Calculated properties

Q: What does r²SCAN shifted to the HSE06 gap give for CsCuC2 (P42/mmc)?
A: The photon energy hν at the 1 per micron onset of direct absorption is 2.92 eV, the calculated offset of the absorption onset above the band gap is 0.10 eV, the photon energy hν at the 10 per micron onset of direct absorption is 3.28 eV, the direct absorption coefficient at 589 nm is 0.00 per μm and the ideal solar conversion efficiency of a 0.5 micron thick PV cell without phonon-assisted absorption is 5.3 %.

Q: What does r²SCAN+rVV10 shifted to the HSE06 gap give for C22H16F6N4O8S2U (P-1)?
A: The photon energy hν at the 1 per micron onset of direct absorption is 3.31 eV, the calculated offset of the absorption onset above the band gap is 0.09 eV, the photon energy hν at the 10 per micron onset of direct absorption is 4.48 eV, the direct absorption coefficient at 589 nm is 0.00 per μm and the ideal solar conversion efficiency of a 0.5 micron thick PV cell without phonon-assisted absorption is 1.4 %.

Task: estimate the r²SCAN shifted to the HSE06 gap result for HgZn2NpO6 (P-1).
Answer: photon energy hν at the 1 per micron onset of direct absorption 4.22 eV, calculated offset of the absorption onset above the band gap 0.60 eV, photon energy hν at the 10 per micron onset of direct absorption 4.46 eV, direct absorption coefficient at 589 nm 0.00 per μm and ideal solar conversion efficiency of a 0.5 micron thick PV cell without phonon-assisted absorption 0.1 %

Q: What does r²SCAN shifted to the HSE06 gap give for NaTl3(SeO3)2 (P-3m1)?
A: The photon energy hν at the 1 per micron onset of direct absorption is 4.26 eV, the calculated offset of the absorption onset above the band gap is 0.25 eV, the photon energy hν at the 10 per micron onset of direct absorption is 4.38 eV, the direct absorption coefficient at 589 nm is 0.00 per μm and the ideal solar conversion efficiency of a 0.5 micron thick PV cell without phonon-assisted absorption is 0.0 %.

Task: estimate the r²SCAN shifted to the HSE06 gap result for BaNdReN4 (P2_1/m) (remark: 4f levels left out).
Answer: photon energy hν at the 1 per micron onset of direct absorption 3.40 eV, calculated offset of the absorption onset above the band gap 0.25 eV, photon energy hν at the 10 per micron onset of direct absorption 3.90 eV, direct absorption coefficient at 589 nm 0.00 per μm and ideal solar conversion efficiency of a 0.5 micron thick PV cell without phonon-assisted absorption 1.8 %

Q: What does r²SCAN shifted to the HSE06 gap give for NaPbScF6 (P-31c)?
A: The photon energy hν at the 1 per micron onset of direct absorption is 6.70 eV, the calculated offset of the absorption onset above the band gap is 0.03 eV, the photon energy hν at the 10 per micron onset of direct absorption is 7.08 eV, the direct absorption coefficient at 589 nm is 0.00 per μm and the ideal solar conversion efficiency of a 0.5 micron thick PV cell without phonon-assisted absorption is 0.0 %.

Task: estimate the r²SCAN+rVV10 shifted to the HSE06 gap result for C2H20CuLi2N6O22P6 (P-1).
Answer: photon energy hν at the 1 per micron onset of direct absorption 5.95 eV, calculated offset of the absorption onset above the band gap 1.83 eV, photon energy hν at the 10 per micron onset of direct absorption 6.84 eV, direct absorption coefficient at 589 nm 0.00 per μm and ideal solar conversion efficiency of a 0.5 micron thick PV cell without phonon-assisted absorption 0.0 %

Q: What does r²SCAN shifted to the HSE06 gap give for gold(III) phosphate (C2/c)?
A: The photon energy hν at the 1 per micron onset of direct absorption is 3.78 eV, the calculated offset of the absorption onset above the band gap is 0.22 eV, the photon energy hν at the 10 per micron onset of direct absorption is 4.19 eV, the direct absorption coefficient at 589 nm is 0.00 per μm and the ideal solar conversion efficiency of a 0.5 micron thick PV cell without phonon-assisted absorption is 0.5 %.

Task: estimate the r²SCAN+rVV10 shifted to the HSE06 gap result for Tl3Mg2Br7 (Cmmm).
Answer: photon energy hν at the 1 per micron onset of direct absorption 4.36 eV, calculated offset of the absorption onset above the band gap 0.46 eV, photon energy hν at the 10 per micron onset of direct absorption 4.74 eV, direct absorption coefficient at 589 nm 0.00 per μm and ideal solar conversion efficiency of a 0.5 micron thick PV cell without phonon-assisted absorption 0.0 %

Task: estimate the r²SCAN+rVV10 shifted to the HSE06 gap result for AcGaS3 (C2/m).
Answer: photon energy hν at the 1 per micron onset of direct absorption 3.58 eV, calculated offset of the absorption onset above the band gap 0.82 eV, photon energy hν at the 10 per micron onset of direct absorption 4.18 eV, direct absorption coefficient at 589 nm 0.00 per μm and ideal solar conversion efficiency of a 0.5 micron thick PV cell without phonon-assisted absorption 1.3 %

Q: What does r²SCAN shifted to the HSE06 gap give for RbK4H5 (C2/m)?
A: The photon energy hν at the 1 per micron onset of direct absorption is 4.33 eV, the calculated offset of the absorption onset above the band gap is 0.01 eV, the photon energy hν at the 10 per micron onset of direct absorption is 4.46 eV, the direct absorption coefficient at 589 nm is 0.00 per μm and the ideal solar conversion efficiency of a 0.5 micron thick PV cell without phonon-assisted absorption is 0.0 %.

Task: estimate the r²SCAN+U shifted to the HSE06 gap result for potassium hypomanganate (I-42m).
Answer: photon energy hν at the 1 per micron onset of direct absorption 3.91 eV, calculated offset of the absorption onset above the band gap 0.11 eV, photon energy hν at the 10 per micron onset of direct absorption 3.94 eV, direct absorption coefficient at 589 nm 0.00 per μm and ideal solar conversion efficiency of a 0.5 micron thick PV cell without phonon-assisted absorption 0.1 %